* Al/H co-doped Hf0.5Zr0.5O2 (antipolar o-phase, Pbca, 6.25% Al on cation sites, 3.12% H on anion sites), stress-free, one quasi-random Hf15Zr15Al2O62H2 cell: HSE06 on r²SCAN+rVV10 geometries (remark: not checked against measurements) energy relative to the polar Pca21 phase 9.2 meV per formula unit